crystal, system, functional, remark, result
amorphous HfO2 with 6.7 OH per nm², "(cyclopentadienyl)tris(dimethylamido)zirconium adsorbed on a full inhibitor layer of (dimethylamino)trimethylsilane (bound by SiMe3(NMe2) + H* → SiC3H9* + C2H7N; 2.5 per nm²), less one molecule per cell,, 1.19 nm² cell, gas at 10 Pa", transition-state theory on r²SCAN+rVV10, not checked against measurements; one patch of a glass that a learned potential made; with estimated vibrations, "log₁₀ of the equilibrium fractional surface coverage of the undissociated molecule at 250 °C, reactions excluded -4.9"
"amorphous WO3 with an OH density of 4.1 nm⁻², as a model of native W oxide", "H2 adsorbed on a full inhibitor layer of 3-hexyne (bound by hexyne + H* → C6H11*; 2.7 per nm²), at a gas pressure of 10 Pa, in a 1.46 nm² simulation cell", transition-state theory on HSE06-D3(BJ)//r²SCAN+rVV10, r2SCAN+rVV10 missed its lab check on layers' densities and losses; one patch of a glass that a learned potential made, "log₁₀ of the equilibrium fractional surface coverage of the undissociated molecule at 250 °C, reactions excluded -8.7"
clean C54-TiSi2(001), "tetrakis(dimethylamido)hafnium adsorbed on a full inhibitor layer of ethanol (bound by EtOH → C2H5O* + H*; 5.1 per nm²), less one molecule per cell,, at a gas pressure of 10 Pa, in a 1.57 nm² simulation cell", transition-state theory on optB88-vdW//r²SCAN+rVV10, not checked against measurements; the slab has a lower form; with estimated vibrations, "log₁₀ of the equilibrium fractional surface coverage of the undissociated molecule at 250 °C, reactions excluded -6.0"
clean copper (100) surface, "tricarbonyl(trimethylenemethane)ruthenium adsorbed on a full inhibitor layer of butanethiol (bound by BuSH → C4H9S* + ½ H2; 5.9 per nm²), less one molecule per cell,, at a gas pressure of 10 Pa, in a 1.01 nm² simulation cell", transition-state theory on rev-vdW-DF2//r²SCAN+rVV10, not checked against measurements; the reference layer relaxed to a lower form; with estimated vibrations, "log₁₀ of the equilibrium fractional surface coverage of the undissociated molecule at 250 °C, reactions excluded -11.4"
"hydroxylated (-111) surface of monoclinic ZrO2, with 4.5 bridging OH groups per nm²", "bis(acetylacetonato)dicarbonylruthenium adsorbed, at a gas pressure of 10 Pa, in a 1.33 nm² simulation cell", transition-state theory on optB88-vdW//r²SCAN+rVV10, not checked against measurements; crowded by its periodic images; includes a rearrangement of the surface; the adsorbed molecule has a nearly broken bond, "log₁₀ of the equilibrium fractional surface coverage of the undissociated molecule at 250 °C, reactions excluded 0.0"
a-SiO2 slab with 4.1 surface OH per nm², "H2 adsorbed on a full inhibitor layer of dichlorodimethylsilane (bound by SiMe2Cl2 + H* → SiC2H6Cl* + HCl; 2.8 per nm²), at a gas pressure of 10 Pa, in a 1.45 nm² simulation cell", transition-state theory on ωB97M-V//r²SCAN+rVV10, r2SCAN+rVV10 missed its lab check on layers' densities and losses; one patch of a glass that a learned potential made; the slab has a lower form, "log₁₀ of the equilibrium fractional surface coverage of the undissociated molecule at 250 °C, reactions excluded -7.5"
(2×1)-reconstructed Si(100) with each dimer capped by one OH and one H (OH groups all on the same side of the row), "tetrakis(ethylmethylamido)hafnium adsorbed, at a gas pressure of 10 Pa, in a 1.18 nm² simulation cell", transition-state theory on r²SCAN+rVV10, not checked against measurements; crowded by its periodic images, "log₁₀ of the equilibrium fractional surface coverage of the undissociated molecule at 250 °C, reactions excluded -6.7"
clean tungsten (110) surface, "MoCl5 adsorbed on a full inhibitor layer of 1,2-ethanedithiol (bound by ethanedithiol → C2H5S2* + ½ H2; 3.4 per nm²), at a gas pressure of 10 Pa, in a 1.48 nm² simulation cell", transition-state theory on optB88-vdW//r²SCAN+rVV10, "not checked against measurements; the adsorbed precursor is ionized, so this holds only at about one per cell; with estimated vibrations", "log₁₀ of the equilibrium fractional surface coverage of the undissociated molecule at 400 °C, reactions excluded 0.0"
w-CoO(0001) with a bridging OH density of 5.7 × 10¹⁴ cm⁻² (Co native oxide model), "HfCl4 adsorbed on a full inhibitor layer of 3-hexyne (bound by hexyne + H* → C6H11*; 2.8 per nm²), less one molecule per cell,, at a gas pressure of 10 Pa, in a 1.40 nm² simulation cell", transition-state theory on HSE06-D3(BJ)//r²SCAN+rVV10, not checked against measurements; with estimated vibrations, "log₁₀ of the equilibrium fractional surface coverage of the undissociated molecule at 250 °C, reactions excluded 0.0"
bare Si0.5Ge0.5(100) in the p(2×2) buckled-dimer reconstruction, "Si3H8 adsorbed, at a gas pressure of 10 Pa, in a 1.22 nm² simulation cell", transition-state theory on r²SCAN+rVV10, not checked against measurements; one random arrangement of the alloy, "log₁₀ of the equilibrium fractional surface coverage of the undissociated molecule at 250 °C, reactions excluded -6.0"
bare (100) face of TiN, "bis(acetylacetonato)dicarbonylruthenium adsorbed, at a gas pressure of 10 Pa, in a 1.78 nm² simulation cell", transition-state theory on optB88-vdW//r²SCAN+rVV10, not checked against measurements; the adsorbed molecule has a nearly broken bond, "log₁₀ of the equilibrium fractional surface coverage of the undissociated molecule at 250 °C, reactions excluded 0.0"
bare (110) face of NiAl, "HfCl4 adsorbed on a full inhibitor layer of aniline (bound by aniline → C6H6N* + ½ H2; 4.3 per nm²), less one molecule per cell,, at a gas pressure of 10 Pa, in a 0.92 nm² simulation cell", transition-state theory on r²SCAN+rVV10, not checked against measurements; with estimated vibrations, "log₁₀ of the equilibrium fractional surface coverage of the undissociated molecule at 250 °C, reactions excluded -7.5"
clean molybdenum (110) surface, "H2 adsorbed on a full inhibitor layer of iodoethane (bound by EtI → C2H5* + I*; 2.6 per nm²), at a gas pressure of 10 Pa, in a 1.54 nm² simulation cell", transition-state theory on r²SCAN+rVV10, this method missed its lab check on layers' densities and losses, "log₁₀ of the equilibrium fractional surface coverage of the undissociated molecule at 250 °C, reactions excluded -6.9"
clean ruthenium (0001) surface, "tetrakis(dimethylamido)hafnium adsorbed on a full inhibitor layer of CF3C2H4SH (bound by CF3C2H4SH → C3H4SF3* + ½ H2; 5.7 per nm²), less one molecule per cell,, at a gas pressure of 10 Pa, in a 1.57 nm² simulation cell", transition-state theory on rev-vdW-DF2//r²SCAN+rVV10, not checked against measurements; the reference layer relaxed to a lower form; with estimated vibrations, "log₁₀ of the equilibrium fractional surface coverage of the undissociated molecule at 250 °C, reactions excluded -12.0"
a-Al2O3 slab with 7.2 surface OH per nm², "MoCl5 adsorbed on a full inhibitor layer of FC6H4NH2 (bound by FC6H4NH2 + OH* → C6H5NF* + H2O; 3.6 per nm²), less one molecule per cell,, at a gas pressure of 10 Pa, in a 1.11 nm² simulation cell", transition-state theory on rev-vdW-DF2//r²SCAN+rVV10, not checked against measurements; one patch of a glass that a learned potential made; the slab has a lower form; with estimated vibrations, "log₁₀ of the equilibrium fractional surface coverage of the undissociated molecule at 400 °C, reactions excluded -9.3"
clean iridium (111) surface, "MoCl5 adsorbed on a full inhibitor layer of aniline (bound by aniline → aniline*; 1.3 per nm²), at a gas pressure of 10 Pa, in a 1.59 nm² simulation cell", transition-state theory on rev-vdW-DF2//r²SCAN+rVV10, not checked against measurements; with estimated vibrations, "log₁₀ of the equilibrium fractional surface coverage of the undissociated molecule at 400 °C, reactions excluded 0.0"